DD-PBE0 on HSE06 geometries gives a defect pair of a calcium-on-hafnium substitution and a tantalum-on-hafnium substitution (CaHf–TaHf) in m-hafnium oxide (charge 0, spin 1/2, about C1 symmetry, nucleus: Hf with 7 O at 2.04 to 2.26 Å, 3.98 Å from the atom with the most spin) (remark: this charge is never the stable one; the isotropic part lacks core polarization) an A_iso(¹⁷⁷Hf) of 7.47 MHz and a ¹⁷⁷Hf anisotropic hyperfine parameter b (A∥ = a + 2b) of 3.24 MHz.
r2SCAN with HSE06 band edges gives a rhenium-on-tantalum substitution (ReTa) in ferroelectric lithium tantalate (space group R3c) (remark: such peaks were too low in GaN) a peak photon energy emitted if hole capture by the +1 charge state is radiative of 1.98 eV.
optB88-vdW on rev-vdW-DF2 geometries predicts that an ordered monolayer of the alcohol C12H26O (R-OH → RO* + ½ H2, R = dodecyl) on bare Ir(111) (4.49 molecules per nm², 2 per cell) (remark: not checked against measurements; noisy by about 0.05 eV) has a work function Φ of the uncoated substrate of 5.77 eV.
RPBE//r2SCAN+rVV10 predicts that the reaction N-H* + N-Ga(NH2)2* → (N)2Ga(NH2)* + NH3 (condensation; following N-H* + GaMe3 → N-GaMe2* + CH4 and then N-GaMe2* + NH3 → N-GaMe(NH2)* + CH4 and then N-GaMe(NH2)* + NH3 → N-Ga(NH2)2* + CH4; the grafted Ga is bonded to one N and one NH2 of the surface) on AlN(10-10), with one NH2 on each top Al and one H on each top N (0.93 nm² cell) (remark: not checked against measurements) has an Ea of 0.82 eV, a reverse barrier from the adsorbed products of 0.43 eV and an overall energy barrier including desorption (largest rise from any state to a later one) of 1.20 eV.
HSE06-D3(BJ)//r2SCAN+rVV10 predicts that the reaction N-Ta(NtBu)(NEt2)2* + N2H4 → N-Ta(NtBu)(NEt2)(NHNH2)* + HNEt2 (co-reactant's ligand exchange; following N-H* + Ta(NtBu)(NEt2)3 → N-Ta(NtBu)(NEt2)2* + HNEt2; the grafted Ta is bonded to one NH of the surface) on (0001)-oriented beta-Si3N4 with surface concentrations of 6.0 NH2/nm2 and 6.0 NH/nm2 (1.50 nm² cell) has a calculated energy gap of the unreacted thin slab including surface states of 4.08 eV, a vacuum-aligned highest occupied eigenvalue of the initial slab of -4.87 eV, an energy of the slab's lowest unoccupied state relative to the vacuum level before reaction of -0.79 eV, a calculated thin-slab Eg at the TS including surface states of 4.09 eV, a calculated final-state band gap Eg of the thin slab (with surface states, without any gas-phase product) of 4.17 eV and an ε_HOMO of the product slab relative to the vacuum level after removal of any volatile product of -5.06 eV.
hybrid DFT (HSE06) predicts that a rhodium-on-gallium substitution (RhGa) in beta-gallium oxide (space group C2/m) (charge +1, spin 1/2, on the Ga site with 6 O at a mean 2.00 Å, about Cs symmetry, nucleus: O with 2 Ga at 1.88 Å and 1 Rh at 1.93 Å, 1.93 Å from the atom with the most spin) has a smallest-magnitude principal value of the ¹⁷O hyperfine tensor of 8.23 MHz, a ¹⁷O HFC principal value Aii (second largest in magnitude) of 8.40 MHz, a largest-magnitude principal value of the ¹⁷O hyperfine tensor of -71.5 MHz and a core contribution to the ¹⁷O Fermi contact term of 22.1 MHz.
HSE06 on r2SCAN+rVV10 geometries gives Pca2₁ Hf0.25Zr0.75O2 with 3.12% Ca on cation sites, compensated by vacancies on 1.56% of O sites (stress-free, one quasi-random Zr24Hf7CaO63 cell, lowest unconstrained path found for polarization reversal in 32 formula units) a calculated VBM–CBM gap (at the transition state) of 5.49 eV.
PBEsol on HSE06 geometries predicts that a defect pair of a calcium-on-aluminum substitution and a hafnium-on-aluminum substitution (CaAl–HfAl) in sapphire (alumina) (charge -1, spin 1/2, about C3 symmetry) has a net unpaired spin on all aluminum atoms combined of 0.06 electrons, a net unpaired spin on all calcium atoms combined of 0.08 electrons, a net unpaired spin on all hafnium atoms combined of 0.53 electrons and a net unpaired spin on all oxygen atoms combined of 0.34 electrons.
DFT (r2SCAN) predicts that vacancy-assisted chromium migration in intermetallic Ru2Al3 (space group I4/mmm) (on Al's site, paired with a vacancy of Al) has a Bader charge on Cr in the most stable configuration of 0.57 e, a local magnetic moment on Cr in the most stable configuration of 2.14 Bohr magnetons, a defect relaxation volume in the ground state of -6.8 Å3, a nearest chromium-ruthenium separation in the lowest-energy state of 2.44 Å and a nearest chromium-aluminum separation in the lowest-energy state of 2.66 Å.
DFT (r2SCAN) predicts that an O atom (neighbours Zn at 1.98 Å (which has 4 O), Zn at 2.02 Å (4 O), In at 2.18 Å (5 O), In at 2.34 Å (5 O); 2.62 Å from the defect) at an O vacancy holding one H (charge +1; as H on metal; the missing O was bonded to 2 In and 1 Zn; nearest metals Zn at 2.0 Å, In at 2.1 Å, In at 2.5 Å, Zn at 2.8 Å and Zn at 3.2 Å) in a-InZnO (In:Zn = 1:5) (remark: not checked against measurements; a learned potential made the glass; without the cell's charged background, about 0.2 eV higher per unit of positive charge; with the core hole its sign may differ) has an O 1s binding energy shift without final-state effects, relative to the O average in the defect-free film of 0.06 eV and an initial-state oxygen 1s core-electron binding energy minus that of the same atom without the defect of 0.47 eV.
rev-vdW-DF2//r2SCAN+rVV10 predicts that the reaction O-WCl4* + BEt3 → O-WEtCl3* + BEt2Cl (ligand swap with a co-reactant; following O-H* + WCl5 → O-WCl4* + HCl; the grafted W is bonded to one O and one OH of the surface) on α-cristobalite SiO2(101) terminated by 4.9 non-geminal single silanol groups per nm² (1.63 nm² cell) (remark: not checked against measurements; the reference surface relaxed to a lower form) has a surface reaction barrier from the adsorbed reactant, E_act of 0.97 eV, a ΔETS with reactants at infinite separation as reference of 0.43 eV, a reverse barrier from the adsorbed products of 0.50 eV and an overall energy barrier including desorption (largest rise from any state to a later one) of 0.97 eV.
DFT (r2SCAN) gives In on Ga's site next to Li on Ga's site in wurtzite GaN (space group P63mc) (charge -2) a N Bader charge (one atom, 1.3 Å from the defect center) of -1.62 e, a N Bader charge (one atom, 2.3 Å from the defect center) of -1.60 e, a N Bader charge (one atom, 2.5 Å from the defect center) of -1.65 e, a N Bader charge (one atom, 2.6 Å from the defect center) of -1.65 e, an average net Bader charge of 4 gallium atoms at a distance of 2.8 Å from the defect centre of 1.60 e and an average net Bader charge of 2 nitrogen atoms at a distance of 3.3 Å from the defect centre of -1.61 e.
binary-encounter-Bethe (BEB) theory on G0W0 levels//ωB97X-D3(BJ) predicts that gaseous Ga(tBu) (name: (tert-butyl)gallium) (remark: this method missed its lab check) has a peak electron-impact TICS of 15.9 Å².
DFT (r2SCAN) predicts that an O atom (bonded to 2 Ga and 1 Zn; 3.60 Å from the defect) at an O vacancy (charge +2; the missing O was bonded to 2 Ga and 1 Zn; nearest metals Zn at 2.2 Å, Ga at 2.9 Å, Ga at 3.4 Å, Ga at 3.4 Å and Zn at 3.4 Å) in a-GaZnO (Ga:Zn = 2:1) (remark: such values missed their lab check; a learned potential made the glass; includes a lasting rearrangement of the glass) has a ¹⁷O NMR quadrupolar coupling parameter C_Q of -4.79 MHz and an asymmetry parameter of the nuclear quadrupole interaction of 0.86.
r2SCAN+rVV10 on rev-vdW-DF2 geometries predicts that an ordered monolayer of the carboxylic acid C12H24O3 (R-COOH → RCOO* + ½ H2, R = 11-hydroxyundecyl) on bare Ni(111) (5.5 molecules per nm², 2 per cell) (remark: not checked against measurements) has an energy of reaction per attached molecule starting from the unfunctionalised substrate and the gas (negative if downhill) of -2.13 eV and a work function Φ of the uncoated substrate of 5.02 eV.
r2SCAN ΔSCF predicts that a Ga atom (with a share of the trapped electrons; neighbours O at 1.87, 1.88 and 1.94 Å; nearest metal Zn at 2.44 Å; 1.55 Å from the defect) at an O vacancy (charge 0; the missing O was bonded to 1 Ga and 3 Zn; nearest metals Ga at 1.5 Å, Zn at 1.6 Å, Zn at 2.7 Å, Zn at 2.8 Å and Zn at 3.1 Å) in a-GaZnO (Ga:Zn = 1:5) (remark: not checked against measurements; a learned potential made the glass) has a XPS chemical shift ΔEb of the Ga 2p level relative to its mean in the defect-free film of -0.81 eV.